Simulation summary

crystal & symmetry & system & method & remark & result \\
\hline
CaAl₂O₄ & R3 & - & an optimally tuned hybrid (PBE-based) & - & calculated excess of the least direct gap over the band gap, by the optimally tuned hybrid 0.19 eV; tuned share of exact exchange at short range 37.0 %; spread of the Wannier function that it's tuned on 0.92 Å² \\
SrHgO2 & R-3m & - & an optimally tuned hybrid (PBE-based, with a spin-orbit correction) & - & calculated excess of the least direct gap over the band gap, by the optimally tuned hybrid 0.21 eV \\
Sm₂B₄O₉ & P1̄ & - & an optimally tuned hybrid (PBE-based) & 4f levels left out & calculated excess of the least direct gap over the band gap, by the optimally tuned hybrid 0.03 eV; tuned share of exact exchange at short range 30.6 %; spread of the Wannier function that it's tuned on 1.17 Å² \\
ZnSi₇P₂ & I4̄m2 & - & an optimally tuned hybrid (PBE-based, with a spin-orbit correction) & - & calculated excess of the least direct gap over the band gap, by the optimally tuned hybrid 0.00 eV \\
ordered BeTe₀.₈S₀.₂ & C2 & - & an optimally tuned hybrid (PBE-based, with a spin-orbit correction) & - & calculated excess of the least direct gap over the band gap, by the optimally tuned hybrid 0.03 eV \\
LuCuZn₂Te₄ & R3m & - & an optimally tuned hybrid (PBE-based, with a spin-orbit correction) & - & calculated excess of the least direct gap over the band gap, by the optimally tuned hybrid 0.86 eV \\
Ca₂InGa₂GeSi₂O₁₂F & P2₁/m & permittivity: HSE06 & an optimally tuned hybrid (PBE-based, from HSE06's permittivity, with a spin-orbit correction) & - & calculated excess of the least direct gap over the band gap, by the optimally tuned hybrid 0.05 eV \\
ordered Mg₀.₅Zn₀.₅SiP₂ & P222₁ & - & an optimally tuned hybrid (PBE-based, with a spin-orbit correction) & - & calculated excess of the least direct gap over the band gap, by the optimally tuned hybrid 0.00 eV \\
CsGaTe₂ & C2/c & - & an optimally tuned hybrid (PBE-based, with a spin-orbit correction) & - & calculated excess of the least direct gap over the band gap, by the optimally tuned hybrid 0.36 eV \\
α-AlF₃ & - & - & an optimally tuned hybrid (PBE-based) & - & calculated excess of the least direct gap over the band gap, by the optimally tuned hybrid 0.00 eV; tuned share of exact exchange at short range 48.6 %; spread of the Wannier function that it's tuned on 0.52 Å² \\
K₂Cu₃S₂Br & R3̄m & - & an optimally tuned hybrid (PBE-based, with a spin-orbit correction) & - & calculated excess of the least direct gap over the band gap, by the optimally tuned hybrid 0.00 eV \\
AgGeSbSe₃ & Cc & - & an optimally tuned hybrid (PBE-based, with a spin-orbit correction) & - & calculated excess of the least direct gap over the band gap, by the optimally tuned hybrid 0.13 eV \\
KCaMoReO₈ & P2/c & - & an optimally tuned hybrid (PBE-based, with a spin-orbit correction) & - & calculated excess of the least direct gap over the band gap, by the optimally tuned hybrid 0.00 eV \\
CuAlS2 & Pmc21 & - & an optimally tuned hybrid (PBE-based, with a spin-orbit correction) & - & calculated excess of the least direct gap over the band gap, by the optimally tuned hybrid 0.00 eV \\
AlSi₄C₄N & R3m & - & an optimally tuned hybrid (PBE-based) & - & calculated excess of the least direct gap over the band gap, by the optimally tuned hybrid 1.35 eV; tuned share of exact exchange at short range 27.9 %; spread of the Wannier function that it's tuned on 1.89 Å² \\